DFT results

compound	system	method	remark	vibrational frequency in the harmonic approximation [cm^-1]
α-cristobalite SiO2(101) with 4.9 single silanols per nm²	band of the symmetric C-H stretch of CH3 bonded to N (one mode per cell) at the reacting site before the step O-Hf(NEtMe)(OH)2* + H2O → O-Hf(OH)3* + HNEtMe (earlier: Hf(NEtMe)4 binds at O-H and loses NEtMe as HNEtMe, then H2O replaces the grafted group's NEtMe with OH, releasing HNEtMe (twice)), 1.6 nm² cell	rev-vdW-DF2	such values missed their lab check in r2SCAN+rVV10	2874